Computed values

C8H13I2NO (space group P21) by r²SCAN+rVV10 => elastic constant (C46) 0.0 GPa